First-principles data

With DFT-LDA, we obtain for Zn2SeTe (Pmn2_1, No. 31) (ordering with Pm symmetry, 50% of pairs unlike) an E − E(P3m1 ordering) of -8.092 meV atom⁻¹.
Calculations on WSSe (P-6m2, No. 187) (ordering with P-6m2 symmetry, 5% of pairs unlike) with GGA-PBE (remark: doubtful: it includes the strain energy of another functional's geometry) yield an E − E(P3m1 ordering) of 0.428 meV atom⁻¹.
Calculations on Ti2SSe3 (P-3m1) (P-3m1 order with 25% unlike pairs) with DFT-LDA (remark: doubtful: it includes the strain energy of another functional's geometry) yield an E − E(P3m1 ordering) of 0.271 meV atom⁻¹.
With DFT-LDA, we obtain for Pt3Se4Te2 (P-3m1, No. 164) (ordering with P-3m1 symmetry, 67% of pairs unlike) (remark: doubtful: it includes the strain energy of another functional's geometry) an E − E(P3m1 ordering) of 2.982 meV atom⁻¹.
With PBE+D4, we obtain for Ga4Te3Se (P-6m2, No. 187) (remark: doubtful: it includes the strain energy of another functional's geometry) an E − E(P3m1 ordering) of -0.114 meV atom⁻¹.
With GFN1-xTB (tight binding), we obtain for W2SSe3 (P-6m2) (P-6m2 order with 15% unlike pairs) an E − E(P3m1 ordering) of -7.173 meV atom⁻¹.
With DFT-LDA, we obtain for InScN2 (P-3m1, No. 164) (remark: doubtful: it includes the strain energy of another functional's geometry) an E − E(P3m1 ordering) of -10.31 meV atom⁻¹.
With MS2, we obtain for ZrHfN2 (P-3m1, No. 164) (ordering with P-3m1 symmetry, 12% of pairs unlike) (remark: doubtful: it includes the strain energy of another functional's geometry) an E − E(P3m1 ordering) of 1.419 meV atom⁻¹.
With LAK, we obtain for MoSSe (P-3m1, No. 164) (remark: doubtful: it includes the strain energy of another functional's geometry) an E − E(P3m1 ordering) of -0.518 meV atom⁻¹.
Calculations on Mo2SSe3 (P-3m1, No. 164) (ordering with P-3m1 symmetry, 20% of pairs unlike) with PBE+D3(BJ) yield an E − E(P3m1 ordering) of 1.150 meV atom⁻¹.
With PET-MAD-S 1.6+D3(BJ) (machine-learned potential), we obtain for Mo2S3Se (P-3m1) an E − E(P3m1 ordering) of 1.434 meV atom⁻¹.
Calculations on AlInYN3 (P-3m1, No. 164) (ordering with P-3m1 symmetry, 0% of pairs unlike) with PBE0 (remark: doubtful: it includes the strain energy of another functional's geometry) yield an E − E(P3m1 ordering) of -1.619 meV atom⁻¹.
Calculations on WTa3C2 (P-3m1, No. 164) (ordering with P-3m1 symmetry, 25% of pairs unlike) with TPSS (remark: doubtful: it includes the strain energy of another functional's geometry) yield an E − E(P3m1 ordering) of -0.198 meV atom⁻¹.
Calculations on MoWNbC3 (P-6m2, No. 187) (ordering with P-6m2 symmetry, 0% of pairs unlike) with PET-OMat-S (machine-learned potential) yield an E − E(P3m1 ordering) of 20.61 meV atom⁻¹.
Calculations on TiZrHfN3 (P-3m1, No. 164) (ordering with P-3m1 symmetry, 33% of pairs unlike) with GGA-PBE (remark: doubtful: it includes the strain energy of another functional's geometry) yield an E − E(P3m1 ordering) of 1.014 meV atom⁻¹.
With DFT-LDA, we obtain for Zr2SSe3 (P-3m1, No. 164) (ordering with P-3m1 symmetry, 12% of pairs unlike) (remark: doubtful: it includes the strain energy of another functional's geometry) an E − E(P3m1 ordering) of 3.032 meV atom⁻¹.
With r²SCAN, we obtain for TaTiZrN3 (P-3m1, No. 164) (ordering with P-3m1 symmetry, 33% of pairs unlike) (remark: doubtful: it includes the strain energy of another functional's geometry) an E − E(P3m1 ordering) of -0.311 meV atom⁻¹.
Calculations on W2S3Se (P-6m2, No. 187) (ordering with P-6m2 symmetry, 15% of pairs unlike) with DFT-LDA (remark: doubtful: it includes the strain energy of another functional's geometry) yield an E − E(P3m1 ordering) of 2.167 meV atom⁻¹.
Calculations on Mo2SSeTe2 (P-6m2, No. 187) (ordering with P-6m2 symmetry, 0% of pairs unlike) with r²SCAN+rVV10 yield an E − E(P3m1 ordering) of 2.732 meV atom⁻¹.
Calculations on NiMgO2 (R-3m, No. 166) with MACE-MPA-0 (machine-learned potential) yield an E − E(P3m1 ordering) of -15.78 meV atom⁻¹.
Calculations on HfZrVN3 (P-3m1) (P-3m1 order with 0% unlike pairs) with PET-MAD-S 1.6 (machine-learned potential) yield an E − E(P3m1 ordering) of 4.316 meV atom⁻¹.
Calculations on TaVN2 (P-6m2) (P-6m2 order with 100% unlike pairs) with SCAN (remark: doubtful: it includes the strain energy of another functional's geometry) yield an E − E(P3m1 ordering) of -8.256 meV atom⁻¹.
With DFT-LDA, we obtain for Hf2SSe3 (P-3m1, No. 164) (ordering with P-3m1 symmetry, 12% of pairs unlike) (remark: doubtful: it includes the strain energy of another functional's geometry) an E − E(P3m1 ordering) of 2.586 meV atom⁻¹.
With r²SCAN, we obtain for WTeMoO9 (P-3m1, No. 164) (ordering with P-3m1 symmetry, 100% of pairs unlike) (remark: doubtful: it includes the strain energy of another functional's geometry) an E − E(P3m1 ordering) of -0.011 meV atom⁻¹.
Calculations on Cr2Mo2CN3 (P-3m1, No. 164) with DFT-LDA (remark: doubtful: it includes the strain energy of another functional's geometry) yield an E − E(P3m1 ordering) of -0.008 meV atom⁻¹.
Calculations on AlBP2 (Pmn2_1, No. 31) with PET-OMat-S (machine-learned potential) yield an E − E(P3m1 ordering) of -73.11 meV atom⁻¹.
With HSE, we obtain for Al4SeS3 (P-6m2, No. 187) (remark: doubtful: it includes the strain energy of another functional's geometry) an E − E(P3m1 ordering) of 0.241 meV atom⁻¹.
Calculations on Nb3ZrC2N2 (P-3m1, No. 164) (ordering with P-3m1 symmetry, 12% of pairs unlike) with LAK (remark: doubtful: it includes the strain energy of another functional's geometry) yield an E − E(P3m1 ordering) of 23.18 meV atom⁻¹.
Calculations on TiVHfN3 (P-3m1, No. 164) (ordering with P-3m1 symmetry, 33% of pairs unlike) with GGA-PBE (remark: doubtful: it includes the strain energy of another functional's geometry) yield an E − E(P3m1 ordering) of 1.139 meV atom⁻¹.
Calculations on Al2TiHf3C2 (P-3m1, No. 164) (ordering with P-3m1 symmetry, 17% of pairs unlike) with GGA-PBE (remark: doubtful: it includes the strain energy of another functional's geometry) yield an E − E(P3m1 ordering) of 0.077 meV atom⁻¹.
Calculations on In2AsSb (Pmn2_1, No. 31) with DFT-LDA (remark: doubtful: it includes the strain energy of another functional's geometry) yield an E − E(P3m1 ordering) of -7.358 meV atom⁻¹.
Calculations on NbZrHfN3 (P-3m1, No. 164) (ordering with P-3m1 symmetry, 33% of pairs unlike) with SCAN (remark: doubtful: it includes the strain energy of another functional's geometry) yield an E − E(P3m1 ordering) of -6.423 meV atom⁻¹.